Calculated properties

clean Si(111)-2×2 with adatoms, band of the antisymmetric B-H stretch of BH2 bonded to Si (one mode per cell) at the reacting site after the step BH3(g) → BH2* + H* (at an adatom and the nearest rest atom (bare Si and bare Si)), 1.5 nm² cell; r2SCAN+rVV10 (remark: not checked against measurements; this method's intensities are noisy on Si and Ge, and weak ones by twofold or more; the product may have lower forms); infrared intensity (per cell, field normal to the surface) 0.0 km/mol
hydroxylated α-Al2O3(0001), with 15.3 bridging OH per nm², band of the Mo-O stretch of O bonded to Al and Mo (one mode per cell) at the reacting site before the step O-MoF5* + H2O → O-MoF4(OH)* + HF (earlier: MoF6 binds at O-H and loses F as HF), 1.4 nm² cell; DFT-PBEsol (remark: not checked against measurements); infrared intensity (per cell, field normal to the surface) 140 km/mol